Computed values

We ran PW91 on YGaScInN4 (Pmm2) (remark: doubtful: it includes the strain energy of another functional's geometry) and found that its energy of mixing ΔE$_{mix}$ (reference states: Y$_2$ScInN$_4$ and Ga$_2$ScInN$_4$, both in space group Pmmm) is -16.80 meV atom⁻¹.